Computed values

Calculations on CsKAcBiTe4 (space group P2/m) with MACE-MPA-0 (machine-learned potential) yield a Hill shear modulus of 12.64 GPa, a modulus of elasticity (Hill average) of 32.27 GPa, a max. Γ phonon freq. (computed cell) of 129.8 cm⁻¹, an alloy formation enthalpy from the P2/m parent compounds K₂AcBiTe₄ and Cs₂AcBiTe₄ of 20.33 meV atom⁻¹, a Poisson's ratio from the Hill-averaged bulk and shear moduli of 0.277 and a longitudinal sound speed in the polycrystalline material of 2.748 km s⁻¹.

Calculations on a TiNiP(001) slab (space group Pnma) (13.7 Å thick film) with WC yield a work function Φ of 3.40 eV.

Calculations on a TaPt₂Ni(100) slab (space group Pmmn) (8.8 Å thick film) with SG4 yield an average DOS within approximately ±0.2 eV of the Fermi level of 0.629 states/eV per atom.

With r2SCAN+D3(BJ), we obtain for a sheet of WMoSSe3 (space group P21/m) (4 layers) a cleaving energy of 0.49 J/m².